First-principles data

optB88-vdW//rev-vdW-DF2 run on reaction Ru(C2H5)Cp(CO)2* → RuCp(CO)2* + C2H5* on Ru(10-15) precovered with 4.1 C2H5 per nm², 1.69 nm² surface supercell (remark: the same calculation in rev-vdW-DF2 missed its lab check on clean surfaces' barriers; any barrier to entering the layer is left out) finished: energy of the transition state relative to the gas-phase reactant = -1.30 eV
r2SCAN+rVV10//rev-vdW-DF2 run on surface reaction (CH3)3CNH2_ads → CH3C(CH2)(CH3)NH2_ads + H_ads on Mo(110) with 10.7 × 10¹⁴ cm⁻² of preadsorbed O, 1.12 nm² surface supercell (remark: the same calculation in rev-vdW-DF2 missed its lab check on clean surfaces' barriers; the layer has a lower arrangement that the search missed; the layer rearranges into a higher form than its reference, and a lower one may exist; any barrier to entering the layer is left out) finished: energy of the transition state relative to the gas-phase reactant = -0.53 eV